Calculated properties

AM05 predicts that Al3 Ga1 Ge4 Pt4 (space group P-43m) has a ΔE_mix vs. F-43m PtGaGe and F-43m PtAlGe of -0.547 meV/atom.